First-principles data

When body-centered cubic wolfram is calculated with PBEsol, the lattice constant a is 3.155 angstrom, the volumetric mass density is 19.44 g cm⁻³ and the mean distance to the closest neighbouring atom is 2.733 angstrom. Measurements on it find a = 3.16 Å (bcc, 298 K) and a density of 19.3 g/cm³ (cubic). We ran LDA on Na₅YSe₂S₂ (space group P2₁) and found that its calculated minimum vertical band gap is 2.487 eV. We ran SevenNet-l3i5 (machine-learned potential) on InHgO (space group P4/mmm) (remark: doubtful: it relaxed to a cell whose proportions differ from the given one's by over 8%) and found that its C44 is 10.47 GPa. We ran r²SCAN on Cd₂STe (space group Cm) (ε_biax = +1% in the (010) plane) and found that its calculated band gap Eg is 0.5 eV.